Simulation summary

With DFT (r2SCAN), we obtain for Fe15Mn2Ce2 [R-3m] a mass density of 7.57 g/cm3, an energy above the lowest-energy combination of other phases of 65 meV per atom, a cohesive energy per atom of 4.38 eV atom⁻¹ and an electronic DOS g(E_F) of 0.73 per eV per atom. With r2SCAN+U, we obtain for Mo2MnO6 [Pnnm] a mass density of 5.53 g/cm3 and an energy above the lowest-energy combination of other phases of 36 meV per atom. Calculations on SrLiAs [P-6m2] with r2SCAN+rVV10 yield a mass density of 3.93 g/cm3 and a cohesive energy per atom of 3.33 eV atom⁻¹. With DFT (r2SCAN), we obtain for BaAuPb [P63/mmc] a mass density of 9.57 g/cm3, a cohesive energy per atom of 3.48 eV atom⁻¹ and an electronic DOS g(E_F) of 0.22 per eV per atom. Calculations on AlGd2 [Pnma] with DFT (r2SCAN) yield a mass density of 6.99 g/cm3, an energy above the lowest-energy combination of other phases of 40 meV per atom, a cohesive energy per atom of 4.18 eV atom⁻¹ and an electronic DOS g(E_F) of 0.77 per eV per atom. In the lab, it shows a density of 7.116 g/cm³ (X-ray density). Calculations on MoLiSe2 [F-43m] with DFT (r2SCAN) yield a mass density of 6.18 g/cm3 and a cohesive energy per atom of 3.93 eV atom⁻¹. With DFT-PBE, we obtain for hexagonal NiCsF3 a mass density of 4.41 g/cm3, an energy above the lowest-energy combination of other phases of -45 meV per atom and a cohesive energy per atom of 3.96 eV atom⁻¹. Calculations on Mn3NiAgO8 [R-3m] with r2SCAN+U yield a mass density of 4.80 g/cm3, an energy above the lowest-energy combination of other phases of 45 meV per atom and an electronic DOS g(E_F) of 0.13 per eV per atom. Calculations on NdLi2 [I4/mmm] with r2SCAN+rVV10 yield a mass density of 3.41 g/cm3 and an electronic DOS g(E_F) of 0.773 per eV per atom. With r2SCAN+U, we obtain for MnNa2GeO4 [Pc] a mass density of 3.56 g/cm3 and an energy above the lowest-energy combination of other phases of -16 meV per atom. With DFT (r2SCAN), we obtain for MoNaRbO4 [P21] a mass density of 3.43 g/cm3 and a cohesive energy per atom of 4.91 eV atom⁻¹. Calculations on Ru4V2GdSi2 [P4/nmm] with DFT (r2SCAN) yield a mass density of 8.71 g/cm3, an energy above the lowest-energy combination of other phases of -18 meV per atom, a cohesive energy per atom of 6.00 eV atom⁻¹ and an electronic DOS g(E_F) of 0.51 per eV per atom. Calculations on Sn6Ba [Cmcm] with DFT (r2SCAN) yield a mass density of 5.88 g/cm3, an energy above the lowest-energy combination of other phases of 67 meV per atom, a cohesive energy per atom of 3.32 eV atom⁻¹ and an electronic DOS g(E_F) of 0.29 per eV per atom. With DFT-PBE, we obtain for PdCs2Sb2 [Cmcm] a mass density of 4.97 g/cm3 and a cohesive energy per atom of 2.62 eV atom⁻¹. With r2SCAN+U, we obtain for Ga2Fe3Li5O10 [Pm] a mass density of 3.86 g/cm3. Calculations on SmAu4Sn2 [I4/mmm] with DFT (r2SCAN) yield a mass density of 12.93 g/cm3, an energy above the lowest-energy combination of other phases of 172 meV per atom and an electronic DOS g(E_F) of 0.33 per eV per atom. With DFT (r2SCAN), we obtain for GaTiGe [Cmcm] a mass density of 6.66 g/cm3, an energy above the lowest-energy combination of other phases of 17 meV per atom, a cohesive energy per atom of 4.26 eV atom⁻¹ and an electronic DOS g(E_F) of 0.50 per eV per atom. Calculations on FeGe2AsO8 [Cmmm] with r2SCAN+U yield a mass density of 5.85 g/cm3 and an energy above the lowest-energy combination of other phases of 39 meV per atom. Calculations on LuLaSb [I4/mmm] with DFT (r2SCAN) yield a mass density of 7.95 g/cm3, an energy above the lowest-energy combination of other phases of 49 meV per atom, a cohesive energy per atom of 4.58 eV atom⁻¹ and an electronic DOS g(E_F) of 0.87 per eV per atom. With DFT (r2SCAN), we obtain for HfMn6Sn4As2 [P6/mmm] a mass density of 7.89 g/cm3, an energy above the lowest-energy combination of other phases of 108 meV per atom, a cohesive energy per atom of 3.61 eV atom⁻¹ and an electronic DOS g(E_F) of 0.48 per eV per atom. With DFT (r2SCAN), we obtain for PbNa2SiO5 [P4/nmm] a mass density of 5.15 g/cm3, an energy above the lowest-energy combination of other phases of 6 meV per atom and a cohesive energy per atom of 4.67 eV atom⁻¹. With DFT (r2SCAN), we obtain for Bi5Mn4Sr [P-6m2] a mass density of 8.35 g/cm3, an energy above the lowest-energy combination of other phases of 62 meV per atom, a cohesive energy per atom of 2.82 eV atom⁻¹ and an electronic DOS g(E_F) of 0.24 per eV per atom. With DFT (r2SCAN), we obtain for MgBF4Br [C2/c] a mass density of 2.96 g/cm3 and a cohesive energy per atom of 4.75 eV atom⁻¹. Calculations on Ni4ScB2 [C2/c] with DFT (r2SCAN) yield a mass density of 6.62 g/cm3, an energy above the lowest-energy combination of other phases of 271 meV per atom, a cohesive energy per atom of 5.24 eV atom⁻¹ and an electronic DOS g(E_F) of 0.45 per eV per atom. With r2SCAN+rVV10, we obtain for AgRbPo [Pnma] a mass density of 6.94 g/cm3 and a cohesive energy per atom of 2.73 eV atom⁻¹. With DFT-PBEsol, we obtain for K2Cu2CdC6N6 [C2/m] a mass density of 2.51 g/cm3. Calculations on Nb2Hf2N3 [R-3m] with DFT (r2SCAN) yield a mass density of 11.04 g/cm3, a cohesive energy per atom of 7.16 eV atom⁻¹ and an electronic DOS g(E_F) of 0.42 per eV per atom. With DFT (r2SCAN), we obtain for Co2LaGe2 [I4/mmm] a mass density of 7.69 g/cm3, a cohesive energy per atom of 4.76 eV atom⁻¹ and an electronic DOS g(E_F) of 0.612 per eV per atom. Calculations on K2Cd2MnS4 [C2/c] with DFT (r2SCAN) yield a mass density of 3.49 g/cm3 and a cohesive energy per atom of 3.20 eV atom⁻¹. Calculations on χ-Co3W with DFT-PBE yield a mass density of 12.94 g/cm3, an energy above the lowest-energy combination of other phases of -65 meV per atom, a cohesive energy per atom of 5.95 eV atom⁻¹ and an electronic DOS g(E_F) of 0.50 per eV per atom. With DFT (r2SCAN), we obtain for TlAsTeO6 [P-31c] a mass density of 5.99 g/cm3, an energy above the lowest-energy combination of other phases of -13 meV per atom and a cohesive energy per atom of 3.84 eV atom⁻¹. With r2SCAN+rVV10, we obtain for Ag4K2Se3 [C2/m] a mass density of 5.65 g/cm3, an energy above the lowest-energy combination of other phases of -13 meV per atom and a cohesive energy per atom of 3.13 eV atom⁻¹.